compound	space group	functional	λ
Ti5Ge3	P6_3/mcm	linear response in r2SCAN	0.26